YPd5As [#123] by r2SCAN → small-sphere absorption in water over the 400–700 nm range 17 μm²/μm³, small-sphere absorption in water over the 700–1350 nm range 3.0 μm²/μm³
La2BiS [#166] by r²SCAN+rVV10 → small-sphere absorption in water over the 400–700 nm range 13 μm²/μm³, small-sphere absorption in water over the 700–1350 nm range 11 μm²/μm³